DFT results

[PET-OMat-S (machine-learned potential)] WPd3 (I4/mmm, tetragonal), 2.5 GPa: lowest optical phonon at the zone centre (negative if imaginary) = 115.0 cm⁻¹
[PBEsol+D3(BJ)] K2GaH5 (P4/mmm, tetragonal): lowest optical phonon at the zone centre (negative if imaginary) = 95.42 cm⁻¹
[LDA] Cs2BaCl2Br2 (I4/mmm) (remark: doubtful): lowest optical phonon at the zone centre (negative if imaginary) = -50.59 cm⁻¹
[PBEsol] Al2GeS (I-42d, tetragonal), biaxial ε∥ = -1.5%, (110) plane: lowest optical phonon at the zone centre (negative if imaginary) = 83.02 cm⁻¹
[r2SCAN] Ta8Ni3C (P422, tetragonal), lattice fixed to that of Ta8Si3C: lowest optical phonon at the zone centre (negative if imaginary) = -225.2 cm⁻¹
[LDA] AgCN (silver(I) cyanide) (R3m, rhombohedral) (remark: doubtful: it relaxed to a cell whose proportions differ from the given one's by over 8%): lowest optical phonon at the zone centre (negative if imaginary) = 100.9 cm⁻¹
[r2SCAN] Sc2Ag3 (I4/mmm, tetragonal), 10 GPa: lowest optical phonon at the zone centre (negative if imaginary) = 105.0 cm⁻¹
[r2SCAN] SrTiCl6 (R-3m): lowest optical phonon at the zone centre (negative if imaginary) = -27.23 cm⁻¹, mean electronic relative permittivity = 2.858, long-wavelength refractive index (mean over directions) = 1.690, birefringence (extraordinary less ordinary index) = 0.140
[PET-OMAD-S (machine-learned potential)] CuTiSn (P6_3mc, hexagonal): lowest optical phonon at the zone centre (negative if imaginary) = 90.31 cm⁻¹
[PBEsol+D3] GeNH6F (R3m, rhombohedral): lowest optical phonon at the zone centre (negative if imaginary) = -192.4 cm⁻¹
[HSE06] AuPbBi (F-43m, cubic): lowest optical phonon at the zone centre (negative if imaginary) = 59.65 cm⁻¹
[PBEsol] LaMnCoP2 (I-4m2, tetragonal), lattice fixed to that of SrMnCoP2: lowest optical phonon at the zone centre (negative if imaginary) = 114.4 cm⁻¹
[r2SCAN] double perovskite Ba2ScTaO6: lowest optical phonon at the zone centre (negative if imaginary) = 111.8 cm⁻¹, mean lattice thermal conductivity at 300 K = 7.426 W/(m K), lattice thermal conductivity across the c axis at 300 K = 7.397 W/(m K), lattice thermal conductivity along the c axis at 300 K = 7.485 W/(m K), mean lattice thermal conductivity at 300 K with a single isotope of each element = 7.458 W/(m K)
[PBEsol] ScAgCuIn (F-43m, cubic): lowest optical phonon at the zone centre (negative if imaginary) = 105.0 cm⁻¹
[r2SCAN] GdSF (gadolinium sulfofluoride) (P4/nmm, tetragonal): lowest optical phonon at the zone centre (negative if imaginary) = 86.70 cm⁻¹
[r2SCAN] CuO (copper monoxide) (P4_2/mmc, tetragonal), under uniaxial strain of -2.4% in the [100] direction, other dimensions fixed: lowest optical phonon at the zone centre (negative if imaginary) = 173.2 cm⁻¹
[PET-MAD-S 1.6 (machine-learned potential)] CaCd2ZnS4 (R3m): lowest optical phonon at the zone centre (negative if imaginary) = 24.13 cm⁻¹
[PBEsol] LiBa4AgC2O10 (I-42m, tetragonal): lowest optical phonon at the zone centre (negative if imaginary) = 36.63 cm⁻¹, mean electronic relative permittivity = 3.962, long-wavelength refractive index (mean over directions) = 1.990, birefringence (extraordinary less ordinary index) = -0.095
[r²SCAN+D3(BJ)] ordered GaTe0.5S0.5 (P6_3mc, hexagonal), biaxial ε∥ = +0.8%, (0001) plane: lowest optical phonon at the zone centre (negative if imaginary) = 17.99 cm⁻¹
[PBEsol] ScCu5 (P6/mmm, hexagonal): lowest optical phonon at the zone centre (negative if imaginary) = 41.23 cm⁻¹, resistivity from phonons at 300 K (in the basal plane) = 20.14 μΩ cm, resistivity from phonons at 300 K (along c) = 7.902 μΩ cm, electron-phonon coupling constant λ = 0.355, electrons' mean free path at 300 K = 7.820 nm
[r2SCAN] P2O2S (P-3m1, trigonal): lowest optical phonon at the zone centre (negative if imaginary) = -97.76 cm⁻¹
[LDA] ordered CdSiP0.5Sb0.5As (C2, monoclinic), uniaxial strain ε = +2% along [010]: lowest optical phonon at the zone centre (negative if imaginary) = 47.83 cm⁻¹
[PBEsol] ScTi2Si2 (P4/mbm, tetragonal): lowest optical phonon at the zone centre (negative if imaginary) = 163.3 cm⁻¹, resistivity from phonons at 300 K (in the basal plane) = 73.66 μΩ cm, resistivity from phonons at 300 K (along c) = 34.77 μΩ cm, electron-phonon coupling constant λ = 0.455, electrons' mean free path at 300 K = 2.457 nm
[PBEsol] Nb7Au (P4/mmm), at 8 GPa: lowest optical phonon at the zone centre (negative if imaginary) = 100.6 cm⁻¹
[PET-MAD-S 1.6 (machine-learned potential)] LiCuAl2S4 (I-4): lowest optical phonon at the zone centre (negative if imaginary) = 94.95 cm⁻¹
[PBEsol] WCoPt (Imm2, orthorhombic), uniaxial strain ε = +1% along [010]: lowest optical phonon at the zone centre (negative if imaginary) = 121.9 cm⁻¹
[PET-OMat-S (machine-learned potential)] BiCuO4 (Cmmm, orthorhombic): lowest optical phonon at the zone centre (negative if imaginary) = 50.22 cm⁻¹
[SevenNet-l3i5 (machine-learned potential)] ZnAg2SiS4 (Pmn21): lowest optical phonon at the zone centre (negative if imaginary) = 31.88 cm⁻¹
[PBEsol] Co2PtPdSi2 (P4mm, tetragonal): lowest optical phonon at the zone centre (negative if imaginary) = 104.6 cm⁻¹
[PBEsol] NbHf5C6 (P-3m1, trigonal): lowest optical phonon at the zone centre (negative if imaginary) = 76.10 cm⁻¹
[PBEsol] LaAg (Cmcm, orthorhombic): lowest optical phonon at the zone centre (negative if imaginary) = 60.90 cm⁻¹, electron-phonon coupling constant λ = 0.919, electrons' mean free path at 300 K = 2.360 nm
[r2SCAN] ordered Ba0.5Ca0.5ZrO3 (Imm2, orthorhombic): lowest optical phonon at the zone centre (negative if imaginary) = -68.87 cm⁻¹, mean electronic relative permittivity = 4.389, long-wavelength refractive index (mean over directions) = 2.095